Within HSE06 hybrid DFT, Zn on Sn's site in rutile SnO2 [P42/mnm] (net spin 3 μB at charge +1 and 2 μB at charge 0) (remark: the same atoms are lower as another defect) is found to have a ΔQ (+1/0) of 3.22 amu^½ Å and a max. atomic displacement, +1/0 of 0.24 Å.

Within transition-state theory on rev-vdW-DF2//r²SCAN+rVV10, the reaction O-Fe(C5H5)* + N2H4 → O-Fe(NHNH2)* + CpH (co-reactant's ligand exchange; following O-H* + FeCp2 → O-Fe(C5H5)* + CpH; the grafted Fe is bonded to one O and one OH of the surface) on alpha-cristobalite SiO$_{2}$ (101) surface, single silanol coverage 4.9 /nm² (lateral cell area of 1.63 nm²) (remark: r2SCAN+rVV10 missed its lab check on barriers; a lower path may exist; the products lie above the transition state) is found to have a log k (base 10, s⁻¹) referenced to the adsorbed state, T = 400 °C of 3.6.

An ordered monolayer of the carboxylic acid C12H22O2 (R-COOH → RCOO* + ½ H2, R = undec-10-enyl) on bare W(110) (4.72 molecules per nm², 1 per cell) was studied in r²SCAN+rVV10 on rev-vdW-DF2 geometries (remark: not checked against measurements), where its substrate work function before coating equals 5.02 eV.

the surface reaction Si$_{2}$H$_{6}$* → SiH$_{3}$SiH$_{2}$* + H* on nickel-terminated δ-Ni$_{2}$Si(100) (axes b < a < c) precovered with 13.4 silicon atoms/nm² (lateral cell area: 1.05 nm²) was studied in rev-vdW-DF2 (remark: this method missed its lab check on clean surfaces' barriers; the surface itself rearranges; it binds differently on the clean surface), where its transition-state destabilization relative to the clean surface, both energies referenced to the gas (positive = less stable) equals 3.02 eV.

a bilayer of GaSe-type GaInS2 (S-Ga-In-S from the bottom) on ZrS2 sliding from AbC AccA to AbC BaaB stacking (sites labeled bottom to top, uppercase for anions and lowercase for cations, strained to the same lattice parameter) was studied in optB86b-vdW (remark: not checked against measurements), where its lattice const. equals 3.688 Å, its change in the electrostatic potential step (top vacuum minus bottom vacuum) equals -49.3 mV, its switchable out-of-plane polarization P_2D (half the absolute change in dipole per area) equals 0.218 pC/m and its critical interlayer shear stress to slide out of AbC AccA stacking equals 346 MPa.

Within r2SCAN meta-GGA, an O atom (bonded to 1 In and 2 Ga; to 2 In and 2 Ga without the defect; 2.20 Å from the defect) at interstitial H (charge -1; as a hydroxyl; nearest metals Ga at 2.3 Å, In at 2.7 Å, In at 2.8 Å, In at 3.1 Å and Ga at 3.2 Å) in amorphous In-Ga-Zn oxide (In:Ga:Zn = 2:3:1) (remark: such values missed their lab check; a learned potential made the glass; it may ionize in a larger cell; metals trap two of the electrons, and in HSE06 such forms are almost never as stable as charge +1; the sign means little, as η is near 1) is found to have a ¹⁷O C_Q of 3.56 MHz and an electric field gradient asymmetry parameter of 0.96.

The reaction N-SiH2(NEt2)* + NH2 → N-SiH2(NH2)* + NEt2 (ligand's substitution by a radical; following N-H* + SiH2(NEt2)2 → N-SiH2(NEt2)* + HNEt2; the grafted Si is bonded to one NH of the surface) on β-Si3N4(0001) with 6.0 NH2 and 6.0 NH per nm² (1.50 nm² cell) was studied in r²SCAN+rVV10 (remark: not checked against measurements), where its E$_{a}$ from the start of the path equals 0.22 eV, its E$_{TS}$ relative to separated reactants equals -0.11 eV, its E$_{b}$,rev referenced to the adsorbed products equals 0.74 eV and its overall barrier height, largest energy difference between any state and a later, higher one, counting desorption equals 0.30 eV.

Within ωB97M-V//ωB97X-D3(BJ), gaseous Nb(O)HEt2 (name: diethylhydridooxoniobium) (remark: not checked against measurements) is found to have a VIE of 8.94 eV, an adiabatic ionisation potential (AIP) for forming the rearranged cation of 7.06 eV, an EA (adiabatic, to the rearranged anion) of 0.83 eV and a vertical detachment energy of the isomerized anion of 1.27 eV.

A Zn atom (bonded to 4 O; 3.23 Å from the defect) at an O vacancy holding one H (charge +1; as H on metal; the missing O was bonded to 3 In and 1 Zn; nearest metals In at 2.1 Å, Zn at 2.4 Å, In at 2.6 Å, In at 2.7 Å and In at 3.0 Å) in amorphous indium-zinc oxide (2:1 In:Zn) was studied in r2SCAN meta-GGA (remark: such values missed their lab check; a learned potential made the glass; includes a lasting rearrangement of the glass), where its QCC C_Q for Zn-67 equals 17.5 MHz and its electric field gradient asymmetry parameter equals 0.84.

Within r²SCAN with a full core hole, an O atom (of a hydroxyl; neighbours Ga at 1.89 Å (which has 4 O), Zn at 2.01 Å (4 O), Zn at 2.25 Å (4 O); H at 1.011 Å; 1.01 Å from the defect) at interstitial H (charge +1; as a hydroxyl; nearest metals Ga at 2.3 Å, Zn at 2.4 Å, Zn at 2.5 Å, Ga at 2.7 Å and Ga at 2.8 Å) in amorphous gallium-zinc oxide (1:1 Ga:Zn) (remark: such values missed their lab check; a learned potential made the glass) is found to have an O K-edge onset energy relative to that of the same atom in the defect-free cell of 1.73 eV and an O K-edge XAS spectral centroid relative to that of the same atom in the absence of the defect of 1.01 eV.

An O atom (bonded to 4 Zn; 3.39 Å from the defect) at an O vacancy with one H 4.0 Å away (charge -1; as H on metal; the missing O was bonded to 1 Ga and 2 Zn; the metals nearest to the vacant site are Zn at 1.4 Å, Zn at 1.7 Å, Ga at 2.1 Å, Ga at 3.1 Å and Zn at 3.2 Å) in amorphous gallium-zinc oxide (1:2 Ga:Zn) was studied in LAK on r²SCAN geometries (remark: such values missed their lab check; a learned potential made the glass; metals trap two of the electrons, and in HSE06 such forms are almost never as stable as charge +1), where its ¹⁷O C_Q equals 2.54 MHz.

An O atom (of a hydroxyl; neighbours Zn at 1.99 Å (which has 5 O), In at 2.25 Å (6 O), In at 2.33 Å (5 O); H at 0.988 Å; 0.99 Å from the defect) at interstitial H (charge +1; as a hydroxyl; nearest metals Zn at 2.5 Å, In at 2.8 Å, In at 2.9 Å, In at 2.9 Å and In at 3.0 Å) in amorphous In-Ga-Zn-O (In:Ga:Zn = 10:1:1) (1 eV broadening, energies calibrated against the measured ZnO peak) was studied in r²SCAN with half a core hole (remark: such values missed their lab check; a learned potential made the glass), where its O K-edge absorption threshold (taken at a cross-section of 0.25 Mb) equals 533.25 eV, its O K-edge XAS intensity-weighted average energy (IWAE, 528–548 eV) equals 540.08 eV, its location of the 1st of 2 maxima in the O K-edge absorption cross-section equals 535.0 eV and its position of the 2nd of 2 oxygen K-edge absorption peaks equals 540.4 eV.

Within TASK, gallium vacancy in the vicinity of the interface between a pseudomorphic Al$_{0.5}$Ga$_{0.5}$N layer and GaN(0001) (interface 1: Ga-polar GaN(0001) against Al$_{0.5}$Ga$_{0.5}$N, site 3.6 Å into GaN with 4 N neighbours) (remark: one site in one model; the defect moves or rebonds away from this site; the same calculation in HSE06 missed its lab check) is found to have a (+3/0) charge transition level above the VBM of GaN of 0.07 eV.

the reaction MoH2Cp2* → MoH2(cyclo[CCHCHCHCH])(Cp)* + H* on Si-terminated tetragonal MoSi2(112) precovered with 6.1 Cl per nm² (1.65 nm² cell) was studied in optB88-vdW//rev-vdW-DF2 (remark: the same calculation in rev-vdW-DF2 missed its lab check on clean surfaces' barriers; the surface itself rearranges; the layer rearranges into a higher form than its reference, and a lower one may exist; the search may have missed a lower arrangement of the layer; may include a further rebuilding of the surface; it binds differently on the clean surface), where its transition-state destabilization relative to the clean surface, both energies referenced to the gas (positive = less stable) equals 0.95 eV.

Within HSE06 hybrid DFT, near-interfacial O_i defect in an a-HfO$_{2}$/a-InGaZn$_{4}$O$_{7}$ stack (2.4 Å from interface 1 in a-HfO$_{2}$, coordinated by 3 Hf and 1 O in the +2 charge state and by 4 Hf in the -2 charge state) (remark: one site in one model; a metastable level; the glass itself may hold the carrier; the defect moves or rebonds away from this site; its depth differs with its charge; this method missed its lab check) is found to have a (+1/0) charge transition level above the a-InGaZn$_{4}$O$_{7}$ VBM of 0.48 eV, a trap depth below the conduction band of amorphous InGaZn$_{4}$O$_{7}$, +1/0 transition of 1.99 eV, a (+1/0) charge transition level above the a-HfO$_{2}$ VBM of 0.30 eV and a trap depth below the conduction band of amorphous HfO$_{2}$, +1/0 transition of 5.26 eV.

Within HSE06 (partly with r²SCAN force constants) + T-matrix and Boltzmann transport, Rh on the In site (RhIn) in IGZO (ZnInGaO$_{4}$) [R3m] (ordered approximant, 1×10²⁶ neutral defects/m³) (remark: the same calculation in r2SCAN missed its lab check; the real, disordered material conducts heat much less well) is found to have an average mass-only phonon-defect scattering rate at 0.5 THz of 0.00016 ns⁻¹, an average mass-only phonon-defect scattering rate at 1 THz of 0.0026 ns⁻¹, an average mass-only phonon-defect scattering rate at 1.5 THz of 0.015 ns⁻¹, an average mass-only phonon-defect scattering rate at 2 THz of 0.044 ns⁻¹, an average mass-only phonon-defect scattering rate at 3 THz of 5.9 ns⁻¹ and an average mass-only phonon-defect scattering rate at 4 THz of 1.1 ns⁻¹.